the gas-phase dissociative electron attachment e⁻ + SiEt2Cl → SiEtCl + C2H5⁻ was studied in ωB97M-V//ωB97X-D3(BJ) (remark: not checked against measurements), where its reaction threshold energy from thermochemistry at 0 K equals 2.35 eV. The etch step (*O)3Si(CF3) + HF(g) → (*O)3SiF + CHF3(g) (HF replacing CF3) on (101) surface of α-cristobalite SiO₂ with a single-silanol density of 4.9 nm⁻² (1.63 nm² surface cell) was studied in transition-state theory on r2SCAN+rVV10 (remark: this method missed its lab check on barriers), where its log₁₀ of the barrier-crossing rate (s⁻¹ per free site) from the gas phase at 250 °C and 1 Torr equals -13.5, its log₁₀ of the barrier-crossing rate (s⁻¹ per free site) from the gas phase at 600 °C and 1 Torr equals -6.9, its log10 of the elementary-step rate constant in s⁻¹ from the adsorbed state at T = 25 °C equals -26.1, its log10 of the elementary-step rate constant in s⁻¹ from the adsorbed state at T = 250 °C equals -9.3 and its log10 of the elementary-step rate constant in s⁻¹ from the adsorbed state at T = 600 °C equals -0.3. Within r2SCAN-D4/SMD//B3LYP-D4, the aqueous reaction NH3 + Si(OH)3(NHSiH3) → SiH3(NH2) + Si(OH)3(NH2) (undissociated molecules at 1 mol/L in pure water, no explicit solvent) (remark: checked against only a few measurements) is found to have a Δ_rG(25 °C) of 6.8 kJ mol⁻¹. Within r2SCAN+rVV10//rev-vdW-DF2, the surface step AlH₃(N(CH₃)₃)* → AlH₂(N(CH₃)₃)* + H* on the Al/Ni-terminated NiAl(110) surface (remark: this method puts whole depositions too far uphill) is found to have a reaction energy relative to isolated adsorbed species, without coadsorbate interactions of -0.17 eV.